Simulation summary

Formula & Symmetry & System & Theory & Remark & Result \\
\hline
amorphous SiO$_2$ with 4.1 OH per 100 Å² of surface & - & reaction O-[C4H12NSi]* + Hf(MeCp)2Me(OMe) → O-Hf(MeCp)2(OMe)* + [C4H12NSi]Me (Hf(MeCp)2Me(OMe) = methoxo(methyl)bis(methylcyclopentadienyl)hafnium) at a full inhibitor layer of bis(dimethylamino)dimethylsilane (bound by SiMe2(NMe2)2 + H* → SiC4H12N* + C2H7N; 2.1 per nm²), surface cell area 1.45 nm², p = 10 Pa & transition-state theory on optB88-vdW//r²SCAN+rVV10 & not checked against measurements; a higher saddle may lie on the way; an unconfirmed saddle; one patch of a glass that a learned potential made; the slab has a lower form; with estimated vibrations & decadic logarithm of the rate coefficient in s⁻¹ for reaction out of the adsorbed state at 250 °C -15.1 \\
C & Fd-3m & point defect W$_{C}$, charge-neutral, N↑ − N↓ = 2 & PBEsol & from a small supercell, whose images affect the defect strongly & diagonal element of the isotropic on-site force-constant matrix of W 48.7 eV/Å² \\
MoBr$_4$* + SiCl$_3$* → MoBr$_3$* + SiBrCl$_3$* step on the (112) surface of tetragonal MoSi$_2$ with Si termination & - & - & rev-vdW-DF2 & this method missed its lab check; close to its periodic image, so may depend on the cell's size; further bonds break past the saddle & E$_a$ relative to separately adsorbed reactants 1.43 eV \\
first transition state in the aqueous cleavage of the Ge-O bond of Ge(OH)2F-OSiH3 (a cluster model of SiGe's oxide) by H3PO4 & - & 3 further explicit waters, etchant at 1 mol/L, associative path; at this point: Ge-O forms & B3LYP-D4/C-PCM & - & Ge(central)–O(leaving) bond length 1.764 Å; absolute value of the imaginary frequency 52 cm^-1; r(Ge–O, forming) 2.634 Å; attack angle relative to the bond to the leaving group 80 degrees \\
H-atom loss on electron ionization of gaseous CH$_2$CN (products: CHCN⁺ + H + 2 e⁻) & - & parent molecule: cyanomethyl radical & CCSD(T)//ωB97X-D3(BJ) & not checked against measurements & 0 K thermochemical threshold energy 15.01 eV \\
Si(100) 2×1 with both atoms of every dimer bearing one H & - & etch step H2O2(g) → H2O (near the surface, with no covalent bond to it) + O (on the site's own Si and its neighbour Si), with the surface's Si-Si (the named bond) parted (the first reaction of H2O2 near the Si-Si dimer bond of (*Ge)(*Si)(*SiH)SiH; Ge in place of one of the site's Si neighbours), simulation cell with a 1.18 nm² cross-section parallel to the surface & transition-state theory on RPBE//r²SCAN+rVV10 & r2SCAN+rVV10 missed its lab check on barriers; another bond may react more easily & log10 of the pseudo-first-order rate constant in s⁻¹ per free site, from the gas at 1 Torr and 25 °C -11.7; log10 of the pseudo-first-order rate constant in s⁻¹ per free site, from the gas at 1 Torr and 250 °C -5.6; log10 of the pseudo-first-order rate constant in s⁻¹ per free site, from the gas at 1 Torr and 600 °C -2.1 \\
the reactant complex of the gas-phase protolysis MoOF4 + HCOOH → MoO(HCOO)F3 + HF & - & singlet & r²SCAN-D4//ωB97X-D3(BJ) & not checked against measurements & 298 K enthalpy referenced to the isolated reactants -76.5 kJ mol⁻¹ \\
CaPdPb & P-62m & DFT-r2SCAN optimised crystal structure & r²SCAN + Boltzmann transport with a constant mean free path & this method missed its lab check & 295 K Hall concentration (unsigned, from the mean Hall coefficient) 1.36 ×10²² cm⁻³; Hall mobility at 295 K normalized to a 1 nm mean free path 2.23 cm2/V·s \\
hydroxylated rutile SnO$_2$(110) with terminal OH at 4.7 nm⁻² and bridging OH at 4.7 nm⁻² & - & reaction O-H* + In(NMe2)3 → O-In(NMe2)2* + HNMe2 (first ligand exchange), cell cross-section 1.29 nm² parallel to the surface & HSE06-D3(BJ)//r²SCAN+rVV10 & not checked against measurements; sensitive to the slab's thickness & energy of the separated products relative to the separated reactants -1.34 eV; energy change from separated reactants to products still adsorbed on the surface -2.73 eV; desorption energy E$_{des}$ (gaseous product) 1.39 eV \\
polar Pca2₁ phase of Hf$_{0.5}$Zr$_{0.5}$O$_2$ with 18.8 cat.% Sn & - & zero external stress, one special quasi-random Hf$_{13}$Zr$_{13}$Sn$_6$O$_{64}$ cell, domain-wall-free switching with interchange of the spacer and polar layers & r²SCAN+rVV10 & - & average anion displacement relative to the cations 0.492 Å; Z* of an anion averaged over its travel -1.91 e \\
fluorinated w-ZnO(10-10) (11.9 F/nm²) & - & reaction Zn* + 2 F* + HCl(g) → Zn vacancy + ZnFCl(g) + HF(g) at a top Zn atom (originally bonded to 4 F and 1 O), simulation cell with a 1.34 nm² cross-section parallel to the surface & ωB97M-V//r²SCAN+rVV10 & r2SCAN+rVV10 missed its lab check on which materials etch; the surface is metastable, as it has a lower form & overall energy of reaction per atom etched 1.99 eV \\
removal of OH from gaseous RuCl(OH) to leave RuCl & - & - & B2GP-PLYP-D3(BJ)//ωB97X-D3(BJ) & not checked against measurements & bond dissociation energy at 0 K 3.78 eV \\
amorphous In-Ga-Zn oxide (In:Ga:Zn = 1:1:2) & - & Zn atom (bonded to 5 O at 2.00 to 2.17 Å), defect-free, quenched sample 2 & r²SCAN with semicore states & such values missed their lab check; a learned potential made the glass & C_Q(⁶⁷Zn) 21.7 MHz \\
reaction NbBr5(g) + 7 SiH4(g) → NbSi2(s) + 5 SiH3Br(g) + 13/2 H2(g) & - & - & RPBE//rev-vdW-DF2 & this method missed its lab check, putting depositions too far uphill & electronic energy of reaction -1.56 eV; Gibbs free energy of reaction at 200 °C and 1 bar partial pressure of each gas -3.63 eV; Gibbs free energy of reaction at 300 °C and 1 bar partial pressure of each gas -4.02 eV; Gibbs free energy of reaction at 400 °C and 1 bar partial pressure of each gas -4.43 eV \\
Al$_2$O$_3$ in non-crystalline form & - & one Ar atom, at rest in the lowest-energy site of one cell, centered 2.37 Å from the nearest atom of the pristine glass, shortest contact Ar–Al 2.71 Å & r²SCAN+rVV10 & a learned potential made the glass & highest harmonic vibrational wavenumber of the guest in the rigid glass 200 cm^-1; 2nd highest harmonic eigenfrequency of the guest with the glass immobilised 180 cm^-1; 3rd highest harmonic frequency of the guest (host atoms fixed) 130 cm^-1 \\
gaseous AuMe2(PMe3)⁻ & - & singlet, in loosely held pieces, anion of: dimethyl(trimethylphosphine)gold & ωB97X-D3(BJ) & - & shortest d(Au–C) 2.106 Å; Au–P distance 4.438 Å \\
formation of cyclo[C(CH$_3$)(SiCl)CHCHCHCH]* and Cl* from cyclo[C(CH$_3$)(SiCl$_2$)CHCHCHCH]* on the Si termination of PtSi(011) (lattice constants b < a < c) & - & - & rev-vdW-DF2 & - & breaking Si-Cl bond distance at the TS 3.12 Å; rigid-slab imaginary frequency at the first-order saddle point, given as a positive number 57 cm^-1; Bader charge on the adsorbate in the transition state (net) -1.23 e; ZPE correction to E$_a$,fwd -0.04 eV \\
the reaction Mo(NH)(CO)3* → MoN(CO)3* + H* on Mo/N-terminated β-Mo2N(001) & - & - & r²SCAN+rVV10//rev-vdW-DF2 & the same calculation in rev-vdW-DF2 missed its lab check & E$_a$ from the adsorbed reactant 1.53 eV \\
W & Im-3m & point defect Ti$_{W}$ & r²SCAN & the same calculation in PBEsol missed its lab check & Ω$_{rel}$ -0.5 Å^3; formation energy sensitivity to equibiaxial tensile strain in the (110) plane, ∂E$_{form}$/∂ε 13 meV/%; slope of defect formation energy vs. axial tensile strain, uniaxial stress in the [100] direction 5 meV/% \\
wurtzite AlN with Zn on 25% of the cation sites and Zr on 25% of the cation sites & - & stress-free, one quasi-random Al24Zn12Zr12N48 cell, single domain & r²SCAN & not checked against measurements & e33 piezoelectric coefficient 2.66 C/m²; e31 piezoelectric coefficient -0.55 C/m²; e15 piezoelectric coefficient -0.28 C/m²; e$_{31}$,eff of a substrate-clamped thin film -2.13 C/m² \\
SiH-Si + HF$_2$⁻ reaction in water (Si-Si dimer bond cleavage, H-capped nine-atom Si(100) cage model of silicon) & - & microsolvated by 3 extra waters, 1 mol/L etchant, associative route & r²SCAN-D4/SMD//B3LYP-D4 & this method missed its lab check; no saddle was found, so a constrained structure stands in for it & ΔG‡ of TS2 (Si–Si scission, 25 °C) measured from the separated reactants 76.4 kJ mol⁻¹ \\
Ru(0001) with adsorbed BH$_2$OC(CF$_3$)(CHC(CF$_3$)(O)) & - & - & rev-vdW-DF2 & this method missed its lab check on binding energies & free energy of adsorption with harmonic vibrational contributions at 200 °C and 10 Pa -1.81 eV; free energy of adsorption with harmonic vibrational contributions at 300 °C and 10 Pa -1.49 eV; free energy of adsorption with harmonic vibrational contributions at 400 °C and 10 Pa -1.18 eV \\
the gas-phase reaction BCl2(Me-amd) → BCl2 + Me-amd & - & Me-amd: N,N'-dimethylacetamidinato & CCSD(T)//PBE0-D3(BJ) & not checked against measurements; the program warned about an electronic state & bond dissociation enthalpy at 298 K 532.8 kJ mol⁻¹ \\
amorphous phase of In-Ga-Zn-O with 3:1:2 cation stoichiometry & - & O atom (bonded to 1 In and 2 Ga; 2.74 Å from the defect) at an O vacancy holding two H (charge +2; as one H on metal and a hydroxyl; the missing O was bonded to 2 In and 1 Ga; nearest metals Ga at 1.8 Å, In at 2.2 Å, In at 2.4 Å, Ga at 3.4 Å and Zn at 3.5 Å) & r²SCAN & not checked against measurements; a learned potential made the glass; without the cell's charged background, about 0.2 eV higher per unit of positive charge; with the core hole its sign may differ & initial-state O 1s binding energy relative to the average for oxygen in the defect-free film 0.64 eV; O 1s binding energy shift in the initial-state approximation, relative to the same atom without the defect 0.20 eV \\
[NiF$_3$(OH)(H$_2$O)$_2$]2− in water & - & distorted octahedral, triplet & ωB97M-V/SMD//B3LYP-D4 with no outer waters & a species may have a lower form & HOMO eigenvalue -9.256 eV; E(LUMO) (may correspond to a diffuse state) 0.968 eV; continuum-model energy of solvation -896.9 kJ mol⁻¹; electric dipole moment μ (centre-of-mass origin) 4.15 D \\
CuAl2 & I4/mcm & Au migration by the vacancy mechanism, on Al's site, paired with a vacancy of Al, rich limits set by the pure elements or spontaneous vacancies, ignoring other compounds & optB86b-vdW on r²SCAN geometries & the same calculation in r2SCAN missed its lab check; an upper bound; diffusion in real samples may be far faster & diffusion activation energy at the equilibrium vacancy concentration under Cu-rich conditions 1.39 eV; diffusion activation energy at the equilibrium vacancy concentration under Al-rich conditions 1.63 eV \\
gas-phase dissociative ionization e⁻ + GeMe(NH2)3 → GeMe(NH2)2 + NH2⁺ + 2 e⁻ & - & - & ωB97M-V//ωB97X-D3(BJ) & not checked against measurements & 0 K thermochemical threshold energy 14.85 eV \\
gaseous Fe(allyl)2 & - & - & PBE0-D3(BJ) & - & E(BS singlet) − E(triplet) 59.6 kJ mol⁻¹ \\
tetragonal PbTiO3 & P4mm & Na on Pb's site & DD-RSH-CAM & this method missed its lab check & maximum stable charge state, q$_{max}$ 0.00 e; lowest stable charge state -1 e \\
gas-phase reaction Hf(NHMe)(OMe)3 → HfH(OMe)3 + HN=CH2 & - & - & transition-state theory on CCSD(T)//PBE0-D3(BJ) & not checked against measurements; the saddle lies below the separated products & log10 k∞ (s⁻¹) at 200 °C -8.2; log10 k∞ (s⁻¹) at 300 °C -4.5; log10 k∞ (s⁻¹) at 400 °C -2.0 \\
3R-MoS2 & R3m & interstitial F, with the pure elements as reservoirs & r²SCAN+rVV10 with HSE06 band edges & a lower state may be missing; not checked against measurements & formation energy (E$_F$ = E$_g$/2) -0.63 eV; preferred defect charge q with the electron chemical potential at mid-gap -1 e \\
Sc-doped m-ZrO$_2$ (P21/c), 18.8 cat% Sc, with 4.69% compensating O vacancies & - & zero stress, one Zr$_{26}$Sc$_6$O$_{61}$ special quasirandom structure (SQS) & LDA & - & orientationally averaged static dielectric constant, clamped cell 18.2; lowest eigenvalue of the clamped static dielectric tensor 15.8; intermediate principal value of the clamped static dielectric tensor 18.6; maximum principal value of the clamped static dielectric tensor (constant strain) 20.2 \\